Computed values

rev-vdW-DF2 run on CH₃OH on Rh(211) with 1.7 hfac nm⁻² preadsorbed, 1.78 nm² cell, hfac: hexafluoroacetylacetonate (remark: this method missed its lab check on clean surfaces; the layer has a lower arrangement that the search missed; the search may have missed a lower arrangement of the layer; the clean surface's cell may differ in width) finished: ΔΔE_ads vs. clean surface (positive = weaker binding) = -0.39 eV